tetragonal Ta8Pb (I4/mmm) by r2SCAN+rVV10 (remark: doubtful: the cell's symmetry or starting geometry may have kept it from a lower structure) -> electronic DOS in a window of about ±0.4 eV centered on the Fermi energy 0.883 states/eV per atom
monoclinic ZrNb4CrC6 (P2/m), C_i^{0}, supercell of 24 atoms by r2SCAN (remark: not the ground state) -> electronic DOS in a window of about ±0.4 eV centered on the Fermi energy 0.352 states/eV per atom, spin polarization near EF 8.94 %, net magnetic moment of the simulation cell (spin only) 3.837 μ_B, maximum atom-resolved spin moment 1.843 μ_B